Simulation summary

Ca4MgTeSe4 (space group I4/m, No. 87) | r2SCAN+rVV10 | formation enthalpy -2.04 eV per atom
MnAl2Ge (space group P4/nmm, No. 129), (113)-oriented surface | DFT (r2SCAN) | electron work function 4.43 eV